## orthorhombic ReO₃F (perrhenyl fluoride) (Cmc2₁, no. 36)
r2SCAN+rVV10 results
crystal density: 6.71 g cm⁻³
energy above the convex hull of competing phases: 30 meV/atom
atomisation energy per atom: 5.32 eV per atom

## rhombohedral CaPr₂Pt₂ (R3̄, no. 148)
r2SCAN meta-GGA results
crystal density: 8.98 g cm⁻³
energy above the convex hull of competing phases: -4 meV/atom
D(E_F): 0.66 per eV per atom

## MgAs2O6 (P-31m)
DFT (PBEsol) results
crystal density: 4.95 g cm⁻³

## tetragonal LiScO₂ (lithium scandate) (I4₁/amd, no. 141)
BEEF-vdW results
crystal density: 3.34 g cm⁻³

## rhombohedral CdSn₂Cl₆ (R3̄m, no. 166)
r2SCAN+rVV10 results
crystal density: 3.74 g cm⁻³
energy above the convex hull of competing phases: 88 meV/atom
atomisation energy per atom: 2.99 eV per atom

## monoclinic Cd₃(OH)₆·2H₂O (P2/m, no. 10)
r2SCAN+rVV10 results
crystal density: 4.08 g cm⁻³
atomisation energy per atom: 3.52 eV per atom

## tetragonal Hf₃GeO₈ (I4̄2m, no. 121)
r2SCAN meta-GGA results
crystal density: 9.42 g cm⁻³
energy above the convex hull of competing phases: 12 meV/atom
atomisation energy per atom: 7.11 eV per atom

## monoclinic Ge₂TeSeS₂ (C2, no. 5)
r2SCAN+rVV10 results
crystal density: 4.22 g cm⁻³
energy above the convex hull of competing phases: 20 meV/atom
atomisation energy per atom: 3.51 eV per atom

## orthorhombic LaNiGaGe (Cmcm, no. 63)
DFT-LDA results
crystal density: 7.67 g cm⁻³
D(E_F): 0.54 per eV per atom

## hexagonal ZrReSi (P6̄2m, no. 189)
r2SCAN meta-GGA results
crystal density: 10.57 g cm⁻³
energy above the convex hull of competing phases: -155 meV/atom
atomisation energy per atom: 6.74 eV per atom
D(E_F): 0.24 per eV per atom

## orthorhombic Th₂Ni₇RhP (Amm2, no. 38)
r2SCAN meta-GGA results
crystal density: 10.44 g cm⁻³
energy above the convex hull of competing phases: 2 meV/atom
atomisation energy per atom: 5.45 eV per atom
D(E_F): 0.52 per eV per atom

## tetragonal BaHo₂PdO₅ (P4/mbm, no. 127)
r2SCAN meta-GGA results
crystal density: 8.85 g cm⁻³
energy above the convex hull of competing phases: -4 meV/atom

## rhombohedral AgMo₆S₈ (R3̄, no. 148)
r2SCAN meta-GGA results
crystal density: 5.69 g cm⁻³
energy above the convex hull of competing phases: 31 meV/atom
atomisation energy per atom: 4.77 eV per atom
D(E_F): 0.53 per eV per atom

## cubic Ac₃IrIn (Pm3̄m, no. 221)
r2SCAN+rVV10 results
crystal density: 8.62 g cm⁻³
energy above the convex hull of competing phases: 131 meV/atom
atomisation energy per atom: 4.81 eV per atom
D(E_F): 0.89 per eV per atom

## cubic Ba₂BiAlO₆ (Fm3̄m, no. 225)
r2SCAN meta-GGA results
crystal density: 7.50 g cm⁻³
energy above the convex hull of competing phases: 27 meV/atom
atomisation energy per atom: 5.15 eV per atom

## tetragonal NbSiSb (I4/mmm, no. 139)
r2SCAN meta-GGA results
crystal density: 7.30 g cm⁻³
energy above the convex hull of competing phases: 197 meV/atom
atomisation energy per atom: 4.81 eV per atom
D(E_F): 0.46 per eV per atom

## orthorhombic Mg₅Cu₃Sb₅ (Imm2, no. 44)
r2SCAN meta-GGA results
crystal density: 5.41 g cm⁻³
atomisation energy per atom: 2.86 eV per atom
D(E_F): 0.328 per eV per atom

## monoclinic NdRuSi₂ (P2₁/m, no. 11)
r2SCAN meta-GGA results
crystal density: 6.77 g cm⁻³
energy above the convex hull of competing phases: -32 meV/atom
D(E_F): 0.40 per eV per atom

## Co2S (Fm-3m)
DFT (PBE) results
crystal density: 7.34 g cm⁻³
energy above the convex hull of competing phases: 148 meV/atom
atomisation energy per atom: 4.56 eV per atom
D(E_F): 0.95 per eV per atom

## tetragonal CoRh₃P₂ (P4̄m2, no. 115)
r2SCAN meta-GGA results
crystal density: 8.95 g cm⁻³
energy above the convex hull of competing phases: 44 meV/atom
atomisation energy per atom: 5.34 eV per atom
D(E_F): 0.35 per eV per atom

## Ba2ZnN2 (Ibam)
r2SCAN+rVV10 results
crystal density: 6.51 g cm⁻³
atomisation energy per atom: 3.60 eV per atom

## monoclinic LiBe₄AlN₄ (C2/m, no. 12)
r2SCAN meta-GGA results
crystal density: 3.02 g cm⁻³
energy above the convex hull of competing phases: 38 meV/atom
atomisation energy per atom: 5.15 eV per atom

## cotunnite-type calcium hydride
r2SCAN+rVV10 results
crystal density: 2.00 g cm⁻³
atomisation energy per atom: 2.99 eV per atom
measured: density = 1.902 g/cm³ (298 K), cohesive energy = 2.75 eV per atom

## hexagonal InHf₃N₂ (P6₃/mmc, no. 194), spin-paired calculation
r2SCAN meta-GGA results
crystal density: 12.53 g cm⁻³
atomisation energy per atom: 6.55 eV per atom
D(E_F): 0.391 per eV per atom